{"compound": "unsupported (100) nanosheet comprising 6 cationic layers of orthorhombic Pbcn-HfO₂", "system": "indexed with a = 4.9 Å, b = 5.7 Å, c = 5.2 Å, clean slab biaxially strained by -3%", "method": "LDA on r2SCAN+rVV10 geometries", "remark": "not checked against measurements; it may have no barrier to the lower form; only metastable", "surface energy per unit area (mean of both faces, relative to the equally strained crystal) [J m-2]": 2.32, "energy relative to the unstrained bulk monoclinic (P21/c) phase [meV per cation]": 866.6, "absolute vacuum-level difference between the two surfaces [eV]": 0.25}
{"compound": "α-cristobalite SiO₂(101), θ(F) = 4.9 nm⁻²", "system": "etch step (*O)SiF3 + H(g) → *O• + SiHF3(g) (H• breaking the last Si-O back bond, from the Si side; once the site has reacted with 2 HF), A = 1.63 nm² per surface cell", "method": "rev-vdW-DF2//r2SCAN+rVV10", "remark": "not checked against measurements", "initial-state adsorption energy E_ads (negative values indicate binding) [eV]": -0.05}
{"compound": "H₂(ads) → 2 H(ads) on Al/Ir-terminated IrAl(110), I precoverage 4.9 nm⁻²", "system": "lateral cell area: 1.02 nm²", "method": "r2SCAN+rVV10//rev-vdW-DF2", "remark": "the same calculation in rev-vdW-DF2 missed its lab check on clean surfaces' barriers; the clean surface's value is doubtful; it binds differently on the clean surface", "ETS(covered) − ETS(clean), both relative to the gas phase [eV]": 0.97}
{"compound": "porous OSG (SiCOH) with CH3/Si = 2/3 (Si₂₇C₁₈O₄₅H₅₄ cell)", "system": "reaction Si-CH3 + H2S → Si-SH + CH4 of one molecule with one Si-CH3 bond, at one 1.84 Å bond picked as typical, with the attacked Si bonded to O at 1.62, O at 1.62, O at 1.64 and C at 1.84 Å, and the leaving C to H at 1.09, H at 1.09, H at 1.10 and Si at 1.84 Å at angles of 111°, 111° and 111° to the bond", "method": "r2SCAN+rVV10", "remark": "this method missed its lab check on reaction energies; the glass is a bond-switching model", "reaction energy ΔE (from the isolated molecule and bare glass, byproduct released as gas, negative if favorable) [eV]": -0.65}
{"compound": "bare Co(0001) substrate", "system": "ordered monolayer of the alcohol C18H38O (R-OH → RO* + ½ H2, R = octadecyl)", "method": "rev-vdW-DF2", "remark": "not checked against measurements; a small difference, which magnifies errors", "energy change per molecule added on taking the packing density from 3.81 to 4.76 per nm² (negative if energy is released) [eV]": -2.1, "energy change per molecule added on taking the packing density from 4.76 to 5.44 per nm² (negative if energy is released) [eV]": -1.1}
{"compound": "3R-MoS2", "space_group": "R3m", "system": "Ba on Mo's site", "method": "DD-RSH-CAM", "d_min(Ba–S), q = 0 [Å]": 2.70, "displacement of Ba from the lattice site in charge state 0 [Å]": 1.17, "d_min(Ba–S), q = -1 [Å]": 2.71, "displacement of Ba from the lattice site in charge state -1 [Å]": 1.04, "d_min(Ba–S), q = -2 [Å]": 2.72, "displacement of Ba from the lattice site in charge state -2 [Å]": 0.88}
{"compound": "atomic O adsorbed on Ru/Si-terminated CsCl-type RuSi(110) precovered with 14.4 Si per nm²", "system": "lateral cell area: 0.97 nm²", "method": "rev-vdW-DF2", "adsorbate net charge from Bader charge analysis [e]": -1.63, "change in surface work function after adsorption [eV]": 0.10, "highest harmonic wavenumber of the adsorbate [cm⁻¹]": 670}
{"compound": "amorphous In-Zn oxide (In:Zn = 1:3)", "system": "Zn atom (bonded to 4 O; to 5 O without the defect; 2.66 Å from the defect) at interstitial H (charge +1; as a hydroxyl; nearest metals Zn at 2.4 Å, Zn at 2.5 Å, Zn at 2.7 Å, In at 2.8 Å and Zn at 3.0 Å)", "method": "DFT-r2SCAN", "remark": "not checked against measurements; a learned potential made the glass; without the cell's charged background, about 0.2 eV higher per unit of positive charge; with the core hole its sign may differ", "initial-state chemical shift of the Zn 1s binding energy from its mean in the defect-free film [eV]": 0.60, "Zn 1s binding energy shift without final-state effects, relative to the same atom in the absence of the defect [eV]": 0.25}
{"compound": "c-BN", "system": "silicon in an interstitial position, q = +2, n_def = 1 × 10²⁰ cm⁻³, no scattering by free carriers", "method": "PBEsol (partly with r2SCAN force constants) + T-matrix and Boltzmann transport", "remark": "the same calculation in r2SCAN missed its lab check on dopants that give free carriers; the defect's scattering is probably a little low; from a small supercell, whose images affect the defect strongly", "lattice thermal conductivity κL at 300 K with the defect modeled as a massless force-constant perturbation [W/m·K]": 255}
{"compound": "GaN", "system": "silver incorporated on the gallium sublattice, charge +1, spin 3/2, about C3v symmetry, nucleus: Ga with 4 N at 1.94 to 1.95 Å, 3.23 Å from the atom with the most spin, mean of 3 alike", "method": "PBEsol on HSE06 geometries", "CQ(⁶⁹Ga) [MHz]": 8.85, "Voronoi atomic spin population ρ [electrons]": 0.003}
{"compound": "amorphous indium zinc oxide with an atomic In:Zn ratio of 5:1", "system": "Zn atom (neighbours O at 1.90, 1.92 and 1.95 Å; H at 1.74 Å; nearest metal In at 2.84 Å; 1.74 Å from the defect) at interstitial H (charge -1; as H on metal; nearest metals Zn at 1.7 Å, In at 2.2 Å, In at 2.4 Å, Zn at 3.1 Å and In at 3.1 Å)", "method": "LAK ΔSCF on r2SCAN geometries", "remark": "not checked against measurements; a learned potential made the glass; usually not the lowest form at this charge; includes a lasting rearrangement of the glass; without the cell's charged background, about 0.2 eV higher per unit of positive charge", "core-electron binding energy shift ΔCEBE of Zn 2p from the Zn mean in the defect-free film [eV]": -0.01}
{"compound": "solid Zr(C7H7)(C5H4Me) (C7H7 has SMILES C1=CC=C[CH-]C=C1)", "system": "P21/c molecular crystal with 4 formula units in the primitive unit cell", "method": "PBE0-D4//rev-vdW-DF2", "remark": "the same calculation in rev-vdW-DF2 missed its lab check on differences between like compounds; melting and decomposition are ignored; this method overstates metal-organics' vapor pressures, on average over tenfold; a very soft mode may overstate the entropy and pressure", "log10 vapour pressure (Pa) at 50 °C": 2.1, "log10 vapour pressure (Pa) at 100 °C": 3.9, "log10 vapour pressure (Pa) at 150 °C": 5.3}